{"formula": "monoclinic B5N2Sb3", "sg": "Cm, #8", "xc": "r2SCAN", "mean distance from the B site to its first shell of neighbours [Å]": 1.934}